DFT results

1. amorphous InGaZnO_x (In/Ga/Zn molar ratio 10/1/1), O atom (bonded to 4 In; 3.94 Å from the defect) at interstitial H (charge -1; as H on metal; nearest metals In at 1.9 Å, In at 2.3 Å, In at 2.9 Å, Ga at 3.1 Å and Ga at 3.4 Å): DFT (r2SCAN) (remark: such values missed their lab check; a learned potential made the glass; usually not the lowest form at this charge) ¹⁷O NMR quadrupolar coupling parameter C_Q 1.48 MHz, electric-field-gradient (EFG) asymmetry η 0.66
2. In adatom on a free-standing 1H-WSe2 monolayer with two neighbouring V_Se2 column vacancies, top and bottom Se missing in each, where the atom settles on the sheet: r2SCAN+rVV10 net atomic charge of In from Bader analysis 0.48 e, In magnetic moment (Hirshfeld) 0.01 μ_B, N↑ − N↓ 1 μ_B, r_min(In–W) 3.25 angstrom